Calculated properties

- Y2MgGa2 [P4/mbm]: anisotropic Eliashberg theory in r2SCAN anisotropic Eliashberg Tc with the r2SCAN functional (incl. SOC correction, if any) 0.3 K
- V₃B₄ [Immm]: anisotropic Eliashberg theory in r2SCAN anisotropic Eliashberg Tc with the r2SCAN functional (incl. SOC correction, if any) 0.0 K
- Nb2Ge [I4/mcm], spin-orbit: if heavy: anisotropic Eliashberg theory in r2SCAN anisotropic Eliashberg Tc with the r2SCAN functional (incl. SOC correction, if any) 6.5 K
- TiGa₂ [I4₁/amd]: anisotropic Eliashberg theory in r2SCAN anisotropic Eliashberg Tc with the r2SCAN functional (incl. SOC correction, if any) 0.0 K
- Pd₃S₂ [R32]: anisotropic Eliashberg theory in r2SCAN anisotropic Eliashberg Tc with the r2SCAN functional (incl. SOC correction, if any) 0.0 K
- ZnTi₆N₄ [Cmcm]: anisotropic Eliashberg theory in r2SCAN anisotropic Eliashberg Tc with the r2SCAN functional (incl. SOC correction, if any) 0.7 K
- V₄AlC₃ MAX phase [P6₃/mmc]: anisotropic Eliashberg theory in r2SCAN anisotropic Eliashberg Tc with the r2SCAN functional (incl. SOC correction, if any) 0.0 K
- Y₂RhSi [Amm2]: anisotropic Eliashberg theory in r2SCAN anisotropic Eliashberg Tc with the r2SCAN functional (incl. SOC correction, if any) 1.2 K
- Ca₂Pd₃ [Immm]: anisotropic Eliashberg theory in r2SCAN anisotropic Eliashberg Tc with the r2SCAN functional (incl. SOC correction, if any) 0.0 K
- LaRh₃P [I4mm]: anisotropic Eliashberg theory in r2SCAN anisotropic Eliashberg Tc with the r2SCAN functional (incl. SOC correction, if any) 0.2 K
- Ti₂SiC MAX phase: anisotropic Eliashberg theory in r2SCAN anisotropic Eliashberg Tc with the r2SCAN functional (incl. SOC correction, if any) 0.7 K
- Pd₇InAs₂ [I4/mmm]: anisotropic Eliashberg theory in r2SCAN anisotropic Eliashberg Tc with the r2SCAN functional (incl. SOC correction, if any) 0.2 K
- Sc4SiS2 [Cmc21], spin-orbit: if heavy: anisotropic Eliashberg theory in r2SCAN anisotropic Eliashberg Tc with the r2SCAN functional (incl. SOC correction, if any) 0.3 K
- BaPdGa₆ [P4/mmm]: anisotropic Eliashberg theory in r2SCAN anisotropic Eliashberg Tc with the r2SCAN functional (incl. SOC correction, if any) 0.8 K
- KSrNb₂O₆ [P4/mmm]: anisotropic Eliashberg theory in r2SCAN anisotropic Eliashberg Tc with the r2SCAN functional (incl. SOC correction, if any) 0.0 K
- ScZr4N4 [C2/m], spin-orbit: if heavy: anisotropic Eliashberg theory in r2SCAN anisotropic Eliashberg Tc with the r2SCAN functional (incl. SOC correction, if any) 6.7 K
- SrPd₅ [P6/mmm]: anisotropic Eliashberg theory in r2SCAN anisotropic Eliashberg Tc with the r2SCAN functional (incl. SOC correction, if any) 0.2 K
- NiZnAl₄ [P4/mcc], spin-orbit: if heavy: anisotropic Eliashberg theory in r2SCAN anisotropic Eliashberg Tc with the r2SCAN functional (incl. SOC correction, if any) 0.9 K
- LiMg₆Rh₂ [P4₂/mnm]: anisotropic Eliashberg theory in r2SCAN anisotropic Eliashberg Tc with the r2SCAN functional (incl. SOC correction, if any) 0.0 K
- Sc5Se6 [C2/m]: anisotropic Eliashberg theory in r2SCAN anisotropic Eliashberg Tc with the r2SCAN functional (incl. SOC correction, if any) 0.3 K
- Tc₂RuAl₂B₂ [Cmmm], spin-orbit: if heavy: anisotropic Eliashberg theory in r2SCAN anisotropic Eliashberg Tc with the r2SCAN functional (incl. SOC correction, if any) 1.0 K
- MoCuZn₂ [P4/mmm], spin-orbit: if heavy: anisotropic Eliashberg theory in r2SCAN anisotropic Eliashberg Tc with the r2SCAN functional (incl. SOC correction, if any) 0.0 K
- LiSc3S4 [C2/m], spin-orbit: if heavy: anisotropic Eliashberg theory in r2SCAN anisotropic Eliashberg Tc with the r2SCAN functional (incl. SOC correction, if any) 0.2 K
- trigonal BaSi₂ [P3̄m1]: anisotropic Eliashberg theory in r2SCAN anisotropic Eliashberg Tc with the r2SCAN functional (incl. SOC correction, if any) 0.1 K
- Y2ZnO2 [I4/mmm]: anisotropic Eliashberg theory in r2SCAN anisotropic Eliashberg Tc with the r2SCAN functional (incl. SOC correction, if any) 0.0 K
- YCu₄Si₃ [P4/mmm]: anisotropic Eliashberg theory in r2SCAN anisotropic Eliashberg Tc with the r2SCAN functional (incl. SOC correction, if any) 0.0 K
- rock-salt ScS [Fm3̄m]: anisotropic Eliashberg theory in r2SCAN anisotropic Eliashberg Tc with the r2SCAN functional (incl. SOC correction, if any) 8.8 K
- Zr₅O₂ [C2/c]: anisotropic Eliashberg theory in r2SCAN anisotropic Eliashberg Tc with the r2SCAN functional (incl. SOC correction, if any) 0.0 K
- Sc3Zr5N8 [R-3m]: anisotropic Eliashberg theory in r2SCAN anisotropic Eliashberg Tc with the r2SCAN functional (incl. SOC correction, if any) 6.7 K
- Y₈P₃S₄ [C2/m]: anisotropic Eliashberg theory in r2SCAN anisotropic Eliashberg Tc with the r2SCAN functional (incl. SOC correction, if any) 0.0 K
- Sr₂Ni₃ [Cmce]: anisotropic Eliashberg theory in r2SCAN anisotropic Eliashberg Tc with the r2SCAN functional (incl. SOC correction, if any) 0.0 K
- ZrNb₂C₂ [R3̄m], spin-orbit: if heavy: anisotropic Eliashberg theory in r2SCAN anisotropic Eliashberg Tc with the r2SCAN functional (incl. SOC correction, if any) 0.0 K